Calculated properties

r²SCAN+rVV10 run on C12H24S4 [P21] finished: conduction-band effective mass at 32° from the a axis = 6.3 m_0, effective electron mass in the b direction = 8.9 m_0, electron effective mass along a direction 21° from [101] = 10 m_0
r²SCAN run on Au8Ga2Ge [C2/m, No. 12] finished: theoretical bandgap = 0.00 eV